Simulation summary

Calculations on Ba3Rh2Zn4 in C2/m with r2SCAN yield a heat of formation of -0.28 eV per atom.
With r2SCAN, we obtain for P4 Pd4 Y3 in Immm, no. 71 a heat of formation of -1.20 eV per atom.
With r2SCAN+rVV10, we obtain for C4H16Br3CeO4 in P-1 a heat of formation of -0.76 eV per atom.
Calculations on C₁₅H₁₀Cl₂N₂O₂ in P1̄, no. 2 with r2SCAN+rVV10 yield a heat of formation of -0.09 eV per atom.
Calculations on Np2 S6 Tl3 Zr1 in C2/m, no. 12 with r2SCAN+rVV10 yield a heat of formation of -1.41 eV per atom.
With r2SCAN, we obtain for F7 Re1 Tl2 in C2/c, no. 15 a heat of formation of -2.27 eV per atom.
With r2SCAN, we obtain for Cs₃HSe₂O₈ phase III a heat of formation of -1.39 eV per atom.
With r2SCAN, we obtain for In3 Mg3 Pt2 Rh1 in P6̄2m, no. 189 a heat of formation of -0.59 eV per atom.
With r2SCAN, we obtain for Y4Ru3Au in P4/mmm a heat of formation of -0.48 eV per atom.
With r2SCAN, we obtain for Rh4Zn2GaSi in P4/mmm a heat of formation of -0.72 eV per atom.
Calculations on Al5 Rh4 Ru1 in P4/mmm, no. 123 with r2SCAN yield a heat of formation of -1.10 eV per atom.
With r2SCAN+rVV10, we obtain for C₁₁H₁₁NO₃S₂ in P1̄, no. 2 a heat of formation of -0.11 eV per atom.
With r2SCAN, we obtain for Au8 Pd1 Y2 in Immm, no. 71 a heat of formation of -0.51 eV per atom.
Calculations on CoTaNbO6 in P42nm with r2SCAN+U yield a heat of formation of -2.73 eV per atom.
With r2SCAN, we obtain for Ca1 S4 Sc1 Y2 in P2/m, no. 10 a heat of formation of -2.24 eV per atom.
Calculations on C₁₈H₁₄AuCl₂PS in P1̄, no. 2 with r2SCAN+rVV10 yield a heat of formation of -0.03 eV per atom.
With r2SCAN+U, we obtain for Ca3 O12 Ti5 in C2/c, no. 15 a heat of formation of -3.37 eV per atom.
With r2SCAN+rVV10, we obtain for Br6 Ge1 Rb1 Tb1 in P312, no. 149 a heat of formation of -1.58 eV per atom.
Calculations on C₈H₆Br₂N₂S in Pca2₁, no. 29 with r2SCAN+rVV10 yield a heat of formation of 0.05 eV per atom.
With r2SCAN, we obtain for CoNi7 in Fm-3m a heat of formation of 0.00 eV per atom.
Calculations on Ca2AuZnSn2 in P-6m2 with r2SCAN yield a heat of formation of -0.64 eV per atom.
With r2SCAN, we obtain for As4 Ca2 Nb1 Ni3 in P4̄m2, no. 115 a heat of formation of -0.72 eV per atom.
With r2SCAN+rVV10, we obtain for Ag1 Se8 Sn4 in R3̄m, no. 166 a heat of formation of -0.41 eV per atom.
With r2SCAN, we obtain for Ga2 La6 N1 in C2/m, no. 12 a heat of formation of -0.60 eV per atom.
Calculations on Cs1 Ga1 S3 Sr1 in Cmcm, no. 63 with r2SCAN+rVV10 yield a heat of formation of -1.60 eV per atom.
With r2SCAN+rVV10, we obtain for C₁₅H₁₁AgCl₃N₅O₃ in P1̄, no. 2 a heat of formation of -0.02 eV per atom.
Calculations on Bi1 I6 Li2 Rb1 in R3̄, no. 148 with r2SCAN+rVV10 yield a heat of formation of -1.08 eV per atom.
Calculations on Ge1 Ni1 Pt2 in Fmmm, no. 69 with r2SCAN yield a heat of formation of -0.32 eV per atom.
With r2SCAN, we obtain for Ir5 Mg2 Si2 Zn1 in P4/mbm, no. 127 a heat of formation of -0.55 eV per atom.
Calculations on Al2 Fe1 S4 in I4̄2m, no. 121 with r2SCAN yield a heat of formation of -1.05 eV per atom.
Calculations on beta-CsSb with r2SCAN+rVV10 yield a heat of formation of -0.62 eV per atom.
Calculations on As2 Cu1 La1 in P4/nmm, no. 129 with r2SCAN yield a heat of formation of -0.99 eV per atom.